When GeSe₄Sn₃ (space group R3m) is calculated with PBEsol, the formation energy per atom is -0.4 eV atom⁻¹.
We ran mBJ on geikielite (MgO₃Ti) (space group R-3) and found that its computed band gap Eg is 4.6 eV. In the lab, it shows a band gap of 3.7 eV (geikielite).
We ran PET-OMAD-S (machine-learned potential) on a neutral S-site vacancy (V_S) in CuS₂Zn (space group P-4m2) (32-atom supercell, elemental reference states) and found that its energy of formation is 1.1 eV.
We ran PBE on the (11-20) PbS₂Ta surface (space group P6₃/mmc) (4.9 Å thin film) (remark: doubtful: it includes the strain energy of another functional's geometry) and found that its surface energy γ is 1.0 J m-2.
We ran r2SCAN on LiN₃Na₂O₆ (space group Imm2) (remark: doubtful: it includes the strain energy of another functional's geometry) and found that its formation energy per atom is -0.9 eV atom⁻¹.
When a neutral H interstitial in Si3Ge2Sn (space group P3m1) (24-atom cell) is calculated with PBEsol, the max. displacement of host atoms is 0.464 Å.
When the (010) surface of SnS (space group Pnma) (8.0 Å film) is calculated with LDA (remark: doubtful: it includes the strain energy of another functional's geometry), the surface energy γ is 0.5 J m-2.
We ran PBEsol on a free-standing 2D crystal of GaSe (with -1% equibiaxial strain applied in the sheet plane) and found that its electron affinity (EA) is 3.5 eV.
We ran r2SCAN+D3(BJ) on NbS₄Ta (space group P2/m) and found that its density of states within about 0.4 eV of the Fermi energy is 0.485 states/eV per atom, its maximum phonon frequency at Γ (simulation cell) is 390.0 cm⁻¹ and its enthalpy of mixing ΔH_mix from the P-3m1 end members TaS₂ and NbS₂ is -3.265 meV/atom.
When Co₂Fe₃Ni₃ (space group P-4m2) is calculated with PBE, the density of states within about 0.4 eV of the Fermi energy is 0.913 states/eV per atom, the spin polarization near the Fermi level is -42.80 % and the largest local magnetic moment (spin contribution) is 2.601 μB.
We ran PBE on the (0001) Ag₃Cd surface (space group P6₃/mmc) (9.5 Å thin film) and found that its workfunction is 4.5 eV.
We ran PBEsol on the (11-20) BiPd surface (space group P6₃/mmc) (10.7 Å thin film) and found that its workfunction is 4.4 eV.